{"compound": "a-InGaO (In:Ga = 3:1)", "system": "In atom (bonded to 6 O; 3.84 Å from the defect) at interstitial H (charge +1; as a hydroxyl; nearest metals Ga at 2.5 Å, In at 2.6 Å, In at 2.9 Å, In at 3.0 Å and In at 3.1 Å)", "method": "HSE06 on r2SCAN geometries", "remark": "such values missed their lab check, which had only other elements; a learned potential made the glass", "quadrupole coupling C_Q of ¹¹⁵In [MHz]": 241}